Simulation summary

Task: estimate the transition-state theory on ωB97M-V//r²SCAN+rVV10 result for the reaction O-H* + GaMe3 → O-GaMe2* + CH4 (GaMe3 = trimethylgallium) at a full inhibitor layer of butanethiol (bound by BuSH + OH* → C4H9S* + H2O; 3.3 per nm²) on a-HfO2 slab with 6.7 surface OH per nm² (A = 1.19 nm², P = 10 Pa) (remark: not checked against measurements; one patch of a glass that a learned potential made; with estimated vibrations).
Answer: Ea(from adsorbed state, 250 °C) in the Arrhenius rate law 1.23 eV, common logarithm of the forward reaction rate coefficient (per second, from the adsorbed state) at 250 °C 1.3, log10(k_−1/s⁻¹) for the reverse step at 250 °C -1.5, kB T² d ln k_des/dT for the gaseous product at 250 °C 0.15 eV, log10(k_des/s⁻¹) of the gaseous product at 250 °C 11.2 and log10 of the reaction probability per surface collision at 250 °C -9.5